{"compound": "Ta2Ni3Zn", "space_group": "P63/mmc", "system": "(10-10) surface, 4.2 Å film", "method": "AM05", "electronic density of states near the Fermi level (within about 0.2 eV) [states/eV per atom]": 1.063}
{"compound": "TiTaMo2(110) surface", "space_group": "#99", "system": "8.9-Å-thick slab", "method": "HSE06", "electronic density of states near the Fermi level (within about 0.2 eV) [states/eV per atom]": 0.681}
{"compound": "Ti3Se4", "space_group": "P63/m", "system": "N substituting for Se (6-fold site), 1 in 16", "method": "HSE06", "remark": "doubtful: the average over energy may be far from the value at the Fermi level itself, and can even change the other way", "electronic density of states near the Fermi level (within about 0.4 eV) [states/eV per atom]": 0.375}
{"compound": "FeCoSn2", "space_group": "#123", "method": "WC", "total magnetic moment per atom [Bohr magnetons per atom]": 0.35}